crystal; symmetry; system; functional; result
AsHgPd; I4/mmm, #139; -; GGA-PBEsol; calculated band gap 0.00 eV
CrNbO4 (chromium niobate); P-42_1m, #113; -; HSE06, on the structure from r²SCAN+U, of the electrons alone, at long wavelengths; "HSE06 refractive index 2.317; HSE06-calculated refractive-index anisotropy Δn 0.130"
Au2BaSe4Si; I222, #23; -; r²SCAN; net spin moment 0.00 μB per atom
Ag2K3; C2/c, #15; -; r²SCAN; "r2SCAN plasma frequency 2.39 eV; r2SCAN resistivity of a square wire of width 8 nm at 300 K 81.2 μΩ-cm; ρph(77 K) from Ziman's formula with r2SCAN 9.92 μΩ-cm; Drude momentum relaxation time at T = 300 K calculated with r²SCAN 20.6 fs; temperature coefficient of resistivity (TCR) due to electron-phonon scattering at 300 K, calculated with r2SCAN 0.337 % per K; maximum-to-minimum directional resistivity ratio from the r²SCAN functional 1.75"
O6PbW2; Fm-3m, #225; (210) slab; r²SCAN; γ_surf 1.18 J/m^2
B3BiC3PtSc2; R3, #146; -; r²SCAN; "crystal density 6.61 g/cc; atomisation energy per atom 6.19 eV atom⁻¹; N(EF) 0.066 per eV per atom"
Ge8S3Tl4; P-3m1, #164; start: r²SCAN; G0W0 from r²SCAN; "smallest direct quasiparticle gap from G0W0 on top of r2SCAN 0.82 eV; lowest direct bandgap relative to the fundamental bandgap (one-shot GW from r2SCAN) 0.00 eV"
Pd4Cu2AgH3; I4mm; spin-orbit: if heavy; r²SCAN; "ω_log 32.6 meV; clean-limit London penetration depth (r2SCAN, with any spin-orbit correction) 43 nm; clean-limit coherence length (r2SCAN, with any SOC correction) 913 nm; r2SCAN Fermi-surface spread of the superconducting gap Δk, including any spin-orbit correction 164 %; λep⟨(ħω)²⟩ in r²SCAN, including any correction for spin–orbit coupling 965 meV²"
H6Th2Y; Immm, #71; -; GGA-PBEsol; ΔEf -0.62 eV atom⁻¹
Ba2PbSrTe4; Pmma, #51; -; r²SCAN+rVV10; ΔEf -1.67 eV atom⁻¹
B8Ga2Mg3Sc2; P-3m1, #164; -; r²SCAN; ΔEf -0.32 eV atom⁻¹
AgAl2LiS4; I-4, #82; -; HSE06+D3; ΔEf -1.17 eV atom⁻¹
calcite lutetium borate; -; -; HSE; calculated direct band gap 7.30 eV
BaPd5Sb4; C2/m, #12; -; r²SCAN; "highest zone-centre vibrational wavenumber excluding the longitudinal-optical (LO) shift 226 cm⁻¹; wavenumber of the softest optical phonon 11 cm⁻¹; frequency ω for in-phase motion of barium and its periodic copies 57 cm⁻¹"
RhSeSi; P2_1/c, #14; temperature: 300, grain: 20; r²SCAN+rVV10; "LTC in the direction of easiest heat flow at 300 K from the phonon Boltzmann equation at the r2SCAN level 28.13 W/(m·K); average LTC at 300 K excluding isotope scattering, from r2SCAN Boltzmann transport calculations 25.13 W/(m·K); r2SCAN BTE 4ph share of heat-carrying phonon scattering at T = 300 K 2.4 %; phonon MFP at 50% of cumulative κL at 300 K from the Boltzmann transport equation with r2SCAN 101.0 nm; phononic thermal conductivity κph parallel to the crystallographic a axis at 300 K from the BTE at the r2SCAN level 21.49 W/(m·K); r2SCAN lattice thermal conductivity κL in the b direction at 300 K from the phonon Boltzmann equation 28.13 W/(m·K)"
CsLiS3Zr; Cmcm, #63; -; HSEsol, of the electrons alone, at long wavelengths; "optical birefringence 0.453; optical index n 2.342"